* NH overlayer on C54 TiSi2(131) (mixed Si/Ti termination, a < b < c), surface cell area 1.11 nm²: optB88-vdW//rev-vdW-DF2 (remark: not checked against measurements) average formation energy per adsorbate with respect to NH3 and H2 gases, 0.9 adsorbates/nm² -1.33 eV, average formation energy per adsorbate with respect to NH3 and H2 gases, 3.6 adsorbates/nm² -1.22 eV, average formation energy per adsorbate with respect to NH3 and H2 gases, 5.4 adsorbates/nm² -1.13 eV, average formation energy per adsorbate with respect to NH3 and H2 gases, 7.2 adsorbates/nm² -0.98 eV, average formation energy per adsorbate with respect to NH3 and H2 gases, 9.0 adsorbates/nm² -0.82 eV